Computed values

| crystal | space group | system | theory | result | measured |
|---|---|---|---|---|---|
| monoclinic WMo2VS3O5 | Cm, no. 8 | - | PBE+D3(BJ) | formation energy from the elements -1.53 eV atom⁻¹ | - |
| GaBAsN | Cm | - | PBEsol | crystallographic density Dx 5.631 g/cm3; average nearest-neighbor distance 1.806 Å; a 5.687 Å; b 9.714 Å; c-axis lattice parameter 5.428 Å; angle between the a and c axes of the conventional cell 91.11 deg | - |
| alpha-quartz SiO2 | - | (0001) slab, film 5.5 angstroms in thickness | PBEsol | average nearest-neighbor distance 1.576 Å; film thickness measured between the outermost atomic centers 4.477 Å; shortest nearest-neighbor distance 1.521 Å | - |
| galena (PbS) | Fm-3m | (001) surface, 9.0 Å film | HSE06 | computed band-gap energy 1.54 eV | bulk PbS (NaCl type, Fm-3m): band gap = 0.42 eV |
| CsTlClBr | P4mm | Cd substituting for Tl, 1 in 8 | PBE | total magnetic moment per cell 1 Bohr magnetons; maximum spin magnetic moment on a single atom 0.225 Bohr magnetons | - |
| trigonal In6Al5GaS6Se6 | P31m, no. 157 | - | PBE+D3(BJ) | volume 25.1 A^3/atom | - |
| AgAlTe2 | R-3m | Sb substituting for Te, 1 in 14 | PET-MAD-S 1.6 (machine-learned potential) | energy of substitution 0.97 eV | - |
| orthorhombic HfZr2CN2 | Imm2, no. 44 | (010) slab, film 4.6 angstroms in thickness | PBEsol | WF 2.51 eV | - |